Computed values

Bi₂O(SO₄)₂ (P1̄) by r2SCAN meta-GGA => bulk over shear modulus 1.65, longitudinal sound speed 3.66 km/s, transverse sound speed 2.12 km/s, mean sound speed 2.35 km/s, Debye temperature 293 K, minimum lattice thermal conductivity 0.77 W/(m K)